DFT results

Q: What does r²SCAN give for Fe₂Pd₅ (I4/mmm)?
A: The theoretical energy band gap is 0.0 eV.